r2SCAN+rVV10 gives trigonal HfSe2 (0001) on tetragonal Sr3Ti2O7 (001) a work of separation of 0.37 J/m², a shortest interfacial contact distance of 3.14 angstrom and an interface dipole Δ of 1.01 eV.